Q: What does hybrid DFT (HSE06) give for Ba3RuO6 [C2/m]?
A: The hole mass in the heaviest direction is 14 m_e, the hole density of states mass is 7.0 m_e and the effective density of valence states at 300 K is 4.6e+20 per cm³.

Task: estimate the HSE06 + spin-orbit coupling result for hexagonal BaTiS3 [P63/mmc].
Answer: hole mass in the heaviest direction 1.2 m_e, hole density of states mass 0.76 m_e and effective density of valence states at 300 K 1.7e+19 per cm³

Task: estimate the hybrid DFT (HSE06) result for rhombohedral Cr2(PO4)3 [R-3].
Answer: hole mass in the heaviest direction 32 m_e, hole density of states mass 6.4 m_e and effective density of valence states at 300 K 4.1e+20 per cm³

Task: estimate the hybrid DFT (HSE06) result for double perovskite La2MgRhO6.
Answer: hole mass in the heaviest direction 18 m_e, hole density of states mass 4.6 m_e and effective density of valence states at 300 K 2.5e+20 per cm³

Q: What does hybrid DFT (HSE06) give for GdBi4O8 [Cm]?
A: The hole mass in the heaviest direction is 8.2 m_e, the hole density of states mass is 2.2 m_e and the effective density of valence states at 300 K is 8e+19 per cm³.

Task: estimate the HSE06 + spin-orbit coupling result for trigonal HgCdSe2 [P3m1].
Answer: hole mass in the heaviest direction 1.5 m_e, hole density of states mass 0.67 m_e and effective density of valence states at 300 K 1.4e+19 per cm³

Task: estimate the HSE06 + spin-orbit coupling result for arsenopyrite-type RhSb2.
Answer: hole mass in the heaviest direction 0.69 m_e, hole density of states mass 0.62 m_e and effective density of valence states at 300 K 1.2e+19 per cm³

Q: What does HSE06 + spin-orbit coupling give for InN?
A: The hole mass in the heaviest direction is 1.6 m_e, the hole density of states mass is 2.1 m_e and the effective density of valence states at 300 K is 7.4e+19 per cm³.

Q: What does hybrid DFT (HSE06) give for orthorhombic VCoP [Pnma]?
A: The hole mass in the heaviest direction is 2.8 m_e, the hole density of states mass is 2.5 m_e and the effective density of valence states at 300 K is 9.9e+19 per cm³.

Task: estimate the HSE06 + spin-orbit coupling result for MgHg4Se5 [I-4m2].
Answer: hole mass in the heaviest direction 1.3 m_e, hole density of states mass 0.64 m_e and effective density of valence states at 300 K 1.3e+19 per cm³

Q: What does hybrid DFT (HSE06) give for Chevrel-phase BaMo6S8?
A: The hole mass in the heaviest direction is 1.3 m_e, the hole density of states mass is 2.3 m_e and the effective density of valence states at 300 K is 8.9e+19 per cm³.

Q: What does HSE06 + spin-orbit coupling give for tetragonal Cu2ZnGeTe4 [I-42m]?
A: The hole mass in the heaviest direction is 0.39 m_e, the hole density of states mass is 0.46 m_e and the effective density of valence states at 300 K is 7.7e+18 per cm³.